With r2SCAN, we obtain for tau-MnAl in P4/mmm, tetragonal a root-mean-square Fermi speed ⟨v_F²⟩^(1/2) of 5.04 10⁵ m/s, an unscreened plasma frequency along a of 3.32 eV, a b-axis plasma frequency of 3.32 eV and a plasma frequency along the c axis of 5.44 eV.

With r2SCAN, we obtain for Ti2Co3Ni3 in P63/mmc an elastic shear modulus of 84 GPa and a Young's modulus (Y) of 222 GPa.